{"compound": "2D α-In₂Se₃-like AlInSe₂Te with the bottom-to-top atomic sequence Se-Al-Te-In-Se", "system": "uniform P reversal, clamped lattice, polar form defined by the fourfold metal at the bottom", "method": "HSE06 on r²SCAN+rVV10 geometries", "remark": "not checked against measurements; rough at this method's coarser settings; not at this method's own saddle", "ferroelectric switching barrier from the polar form [meV per 5-atom cell]": 8.77}
{"compound": "α-In₂Se₃-type monolayer In₂S₂Se (S-In-S-In-Se, bottom to top)", "system": "uniform P reversal, clamped lattice, polar form defined by the fourfold metal at the bottom", "method": "HSE06 on r²SCAN+rVV10 geometries", "remark": "not checked against measurements; not at this method's own saddle", "ferroelectric switching barrier from the polar form [meV per 5-atom cell]": 78.52}